Simulation summary

crystal	space group	system	theory	remark	result
zinc-blende SiC	-	substitutional yttrium on the silicon site, charge +1, 2 unpaired electrons, no free-carrier scattering	PBEsol (partly with r2SCAN force constants) + T-matrix and Boltzmann transport	the same calculation in r2SCAN missed its lab check on dopants that give free carriers; the defect's scattering is probably a little low; leaves out scattering by the defect's spin or reorientation; may not be converged in the phonon mesh; rough, as it's largely extrapolated to long waves; from a small supercell, whose images affect the defect strongly	k_L (300 K, defect conc. 1e21 cm⁻³) 45.0 W/mK
ZnInGaO4	R3m	substitutional gadolinium on the indium site, ordered model, neutral, 1e20 defects/cm³	r2SCAN + T-matrix and Boltzmann transport	this method missed its lab check; the real, disordered material conducts heat much less well	κ_L (⊥ c, 300 K) 24.5 W/mK; c-axis lattice thermal conductivity κ_L at 300 K 16.2 W/mK
rutile SnO2	P42/mnm	interstitial Mg, charge +2, no free-carrier scattering, averaged over directions	PBEsol (partly with r2SCAN force constants) + T-matrix and Boltzmann transport	the same calculation in r2SCAN missed its lab check on dopants that give free carriers; the defect's scattering is probably a little low	lattice thermal conductivity (LTC) with 1 × 10^17 defects/cm^3 at T = 300 K 38.3 W/mK; lattice component of the thermal conductivity at 300 K with 1 × 10¹⁸ defects per cm³ 38.1 W/mK; phonon contribution to the thermal conductivity at 300 K with 1 × 10¹⁹ defects per cm³ 36.3 W/mK; lattice thermal conductivity at 300 K for a defect concentration of 1 × 10²⁰ cm⁻³ 26.6 W/mK; k_L (300 K, defect conc. 1e21 cm⁻³) 12.1 W/mK
cubic BAs	F-43m	molybdenum interstitial, neutral, 1e20 defects/cm³	HSE06 (partly with r2SCAN force constants) + T-matrix and Boltzmann transport	the same calculation in r2SCAN missed its lab check; from a small supercell, whose images affect the defect strongly	lattice thermal conductivity at 300 K with defect scattering from force-constant changes only (defect mass neglected) 96.2 W/mK
C	Fd-3m	argon interstitial, neutral	HSE06 (partly with r2SCAN force constants) + T-matrix and Boltzmann transport	the same calculation in r2SCAN missed its lab check; rough, as it's largely extrapolated to long waves; from a small supercell, whose images affect the defect strongly	k_L (300 K, defect conc. 1e21 cm⁻³) 236 W/mK
wurtzite GaN	P63mc	Sb on Ga's site, charge +1, 1 unpaired electron, no free-carrier scattering, 1e20 defects/cm³, averaged over directions	r2SCAN + T-matrix and Boltzmann transport	this method missed its lab check on dopants that give free carriers; leaves out scattering by the defect's spin or reorientation	lattice thermal conductivity at 300 K with defect scattering from the mass difference only 163 W/mK
wurtzite AlN	P63mc	Mo on Al's site, charge -1, 4 unpaired electrons, no free-carrier scattering, averaged over directions	r2SCAN + T-matrix and Boltzmann transport	this method missed its lab check on dopants that give free carriers; the defect's scattering is probably a little low; leaves out scattering by the defect's spin or reorientation; rough, as an atom is too loosely held to be harmonic	lattice thermal conductivity (LTC) with 1 × 10^17 defects/cm^3 at T = 300 K 342 W/mK; lattice component of the thermal conductivity at 300 K with 1 × 10¹⁸ defects per cm³ 325 W/mK; phonon contribution to the thermal conductivity at 300 K with 1 × 10¹⁹ defects per cm³ 247 W/mK; lattice thermal conductivity at 300 K for a defect concentration of 1 × 10²⁰ cm⁻³ 103 W/mK; k_L (300 K, defect conc. 1e21 cm⁻³) 25.2 W/mK
α-Al2O3	R-3c	interstitial Co, charge +1, 2 unpaired electrons, no free-carrier scattering, 1e20 defects/cm³, averaged over directions	r2SCAN + T-matrix and Boltzmann transport	this method missed its lab check on dopants that give free carriers; the defect's scattering is probably a little low; leaves out scattering by the defect's spin or reorientation	lattice thermal conductivity κ_L at 300 K for a boundary mean free path of 20 nm 10.8 W/mK; lattice thermal conductivity κ_L at 300 K for a boundary mean free path of 100 nm 16.9 W/mK; lattice thermal conductivity κ_L at 300 K for a boundary mean free path of 1000 nm 24.8 W/mK
zinc-blende GaAs	-	substitutional tantalum on the gallium site, charge +1, 1 unpaired electron, no free-carrier scattering, 1e20 defects/cm³	HSE06 (partly with r2SCAN force constants) + T-matrix and Boltzmann transport	the same calculation in r2SCAN missed its lab check on dopants that give free carriers; the defect's scattering is probably a little low; leaves out scattering by the defect's spin or reorientation; from a small supercell, whose images affect the defect strongly; rough, as its distortion may be an artifact of one k-point; the force constants are rough	κ_lat at 300 K with the defect modeled as a pure force-constant perturbation 26.1 W/mK
wurtzite ZnO	-	substitutional boron on the oxygen site, charge +3, B relaxed off the site, like an interstitial beside a vacancy, no free-carrier scattering, 1e20 defects/cm³, averaged over directions	r2SCAN + T-matrix and Boltzmann transport	this method missed its lab check on dopants that give free carriers; the defect's scattering is probably a little low	κ_lat at 300 K with the defect modeled as a pure force-constant perturbation 18.3 W/mK
AlSb	F-43m	interstitial O, neutral, 1e20 defects/cm³	PBEsol (partly with r2SCAN force constants) + T-matrix and Boltzmann transport	the same calculation in r2SCAN missed its lab check; from a small supercell, whose images affect the defect strongly; rough, as an atom is too loosely held to be harmonic	lattice thermal conductivity κ_L at 300 K for a boundary mean free path of 20 nm 3.92 W/mK; lattice thermal conductivity κ_L at 300 K for a boundary mean free path of 100 nm 7.93 W/mK; lattice thermal conductivity κ_L at 300 K for a boundary mean free path of 1000 nm 14.2 W/mK
zinc-blende InP	-	substitutional nickel on the indium site, charge -1, 2 unpaired electrons, no free-carrier scattering	PBEsol (partly with r2SCAN force constants) + T-matrix and Boltzmann transport	the same calculation in r2SCAN missed its lab check on dopants that give free carriers; the defect's scattering is probably a little low; leaves out scattering by the defect's spin or reorientation; from a small supercell, whose images affect the defect strongly; sensitive to a small gap between the defect's levels	lattice thermal conductivity (LTC) with 1 × 10^17 defects/cm^3 at T = 300 K 50.6 W/mK; lattice component of the thermal conductivity at 300 K with 1 × 10¹⁸ defects per cm³ 46.8 W/mK; phonon contribution to the thermal conductivity at 300 K with 1 × 10¹⁹ defects per cm³ 31.2 W/mK; lattice thermal conductivity at 300 K for a defect concentration of 1 × 10²⁰ cm⁻³ 12.5 W/mK
β-Ga2O3	C2/m	Br on O's site, threefold (two octahedral Ga neighbors) O site, charge +1, no free-carrier scattering, 1e20 defects/cm³, averaged over directions	PBEsol (partly with r2SCAN force constants) + T-matrix and Boltzmann transport	the same calculation in r2SCAN missed its lab check on dopants that give free carriers	lattice thermal conductivity at 300 K with defect scattering from the mass difference only 15.8 W/mK
beta-Si3N4	-	phosphorus interstitial, charge +2, 1 unpaired electron, no free-carrier scattering, 1e20 defects/cm³, averaged over directions	r2SCAN + T-matrix and Boltzmann transport	this method missed its lab check on dopants that give free carriers; the defect's scattering is probably a little low; leaves out scattering by the defect's spin or reorientation; this method makes the pure crystal's conductivity far too high	lattice thermal conductivity κ_L at 300 K for a boundary mean free path of 20 nm 18.9 W/mK; lattice thermal conductivity κ_L at 300 K for a boundary mean free path of 100 nm 38.4 W/mK; lattice thermal conductivity κ_L at 300 K for a boundary mean free path of 1000 nm 67.2 W/mK
MgO	Fm-3m	substitutional copper on the magnesium site, neutral, 1 unpaired electron, 1e20 defects/cm³	r2SCAN + T-matrix and Boltzmann transport	this method missed its lab check; leaves out scattering by the defect's spin or reorientation	lattice thermal conductivity at 300 K with defect scattering from the mass difference only 46.0 W/mK; κ_lat at 300 K with the defect modeled as a pure force-constant perturbation 48.8 W/mK
bixbyite In2O3	Ia-3	As on O's site, charge +3, As relaxed off the site, like an interstitial beside a vacancy, no free-carrier scattering	HSE06 (partly with r2SCAN force constants) + T-matrix and Boltzmann transport	the same calculation in r2SCAN missed its lab check on dopants that give free carriers; the defect's scattering is probably a little low; rough, as it's largely extrapolated to long waves	k_L (300 K, defect conc. 1e21 cm⁻³) 3.39 W/mK